Calculated properties

Q: What does r²SCAN+rVV10 give for a gain peak (mostly the antisymmetric C-H stretch of CH3 bonded to Si) in the infrared difference spectrum (after less before, reacting groups only, field normal to the surface, 20 cm-1 line width) of the step N-H* + SiMe3(NMe2) → N-SiMe3* + HNMe2 on GaN(10-10), with one NH2 on each top Ga and one H on each top N (1.0 nm² cell) (remark: the product may have lower forms)?
A: The harmonic normal-mode frequency is 3086 1/cm.

Task: estimate the rev-vdW-DF2 result for the band of the O-H stretch of weakly hydrogen-bonded OH bonded to Hf (2 modes per cell) at the reacting site after the step Mo(CO)6 → Mo(CO)5* + CO on hydroxylated ($\bar{1}$11) face of monoclinic-phase HfO$_{2}$ with singly coordinated OH at 2.3 nm⁻² and bridging OH at 2.3 nm⁻² (1.3 nm² cell) (remark: such values missed their lab check in r2SCAN+rVV10; the product may have lower forms).
Answer: intensity-weighted band centre (harmonic) 3672 1/cm

Q: What does DFT-PBEsol give for the band of the umbrella of CH3 bonded to N (6 modes per cell) at the reacting site after the step O-H* + Mo(NMe2)4 → O-Mo(NMe2)3* + HNMe2 on α-cristobalite SiO2(101) with 4.9 single silanols per nm² (1.6 nm² cell) (remark: such values missed their lab check in r2SCAN+rVV10; the product may have lower forms)?
A: The intensity-weighted band centre (harmonic) is 1361 1/cm.

Q: What does rev-vdW-DF2 give for the band of the rock of NH2 bonded to Mo and N (mixed with the twist of NH2 bonded to Mo and N; bend of NH bonded to two Mo and N; one mode per cell) at the reacting site after the step N2H4 → NHNH2* + H* (N2H4 dissociates at a bond to H) on bare Mo(110) (1.1 nm² cell) (remark: such values missed their lab check in r2SCAN+rVV10; the product may have lower forms)?
A: The harmonic normal-mode frequency is 562 1/cm.

Task: estimate the r²SCAN+rVV10 result for the band of the wag of NH2 bonded to Hf and Si (the 2nd highest in wavenumber of 3 such; one mode per cell) at the reacting site before the step N-H* + N-HfCl3* → (N)2HfCl2* + HCl (earlier: HfCl4 binds at N-H and loses Cl as HCl) on β-Si3N4(0001) with 6.0 NH2 and 6.0 NH per nm² (1.5 nm² cell) (remark: such values missed their lab check in r2SCAN+rVV10).
Answer: harmonic normal-mode frequency 905 1/cm

Task: estimate the DFT-PBEsol result for the band of the bend of OH bonded to Ga and In (the higher in wavenumber of 2 such; one mode per cell) at the reacting site before the step O-SiH3* + H2O → O-SiH2(OH)* + H2 (earlier: SiH3(NiPr2) binds at O-H and loses NiPr2 as HNiPr2) on amorphous InGaZnO$_{4}$ surface model (OH coverage = 6.9 nm⁻²) (1.2 nm² cell) (remark: such values missed their lab check in r2SCAN+rVV10; one small patch, and a learned potential made the glass).
Answer: harmonic normal-mode frequency 1064 1/cm

Task: estimate the r²SCAN+rVV10 result for the band of the rock of CH3 bonded to N (mixed with the rock of CH3 bonded to C; rock of CH2 bonded to C and N; the higher in wavenumber of 2 such; 3 modes per cell) at the reacting site after the step N-H* + Hf(NEtMe)4 → N-Hf(NEtMe)3* + HNEtMe on Si(100)-(2×1), with one NH2 and one H on each dimer, and every NH2 on the same side of the row (1.2 nm² cell) (remark: the product may have lower forms).
Answer: intensity-weighted band centre (harmonic) 1221 1/cm

Q: What does DFT-PBEsol give for the band of the antisymmetric N-H stretch of hydrogen-bonded NH2 bonded to Al (2 modes per cell) at the reacting site after the step N-H* + N-Hf(NH2)3* → (N)2Hf(NH2)2* + NH3 (earlier: HfCl4 binds at N-H and loses Cl as HCl, then NH3 replaces the grafted group's Cl with NH2, releasing HCl (three times)) on AlN(10$\bar{1}$0) passivated with one NH$_{2}$ group on every outermost Al and one H atom on every outermost N (0.9 nm² cell) (remark: the product may have lower forms)?
A: The intensity-weighted band centre (harmonic) is 3488 1/cm.

Q: What does r²SCAN+rVV10 give for the band of the Si-C stretch of CH3 bonded to Si (mixed with the rock of CH3 bonded to Si; the higher in wavenumber of 2 such; one mode per cell) at the reacting site after the step SiMe3* → SiMe2* + Me* (earlier: SiMe3(NMe2) dissociates at its bond to NMe2) on clean Ru(0001) (1.0 nm² cell) (remark: such values missed their lab check in r2SCAN+rVV10; the product may have lower forms)?
A: The harmonic normal-mode frequency is 659 1/cm.

Task: estimate the DFT-PBEsol result for the band of the antisymmetric Si-C stretch of CH3 bonded to Si (mixed with the Al-O stretch of OH bonded to two Al; rock of CH3 bonded to Si; 2 modes per cell) at the reacting site before the step O-SiMe3* + AlMe3 → O-AlMe2* + SiMe4 (earlier: SiMe3(NMe2) binds at O-H and loses NMe2 as HNMe2) on OH-terminated α-Al$_{2}$O$_{3}$(0001) with 15.3 bridging OH nm⁻² (1.4 nm² cell) (remark: such values missed their lab check in r2SCAN+rVV10).
Answer: intensity-weighted band centre (harmonic) 644 1/cm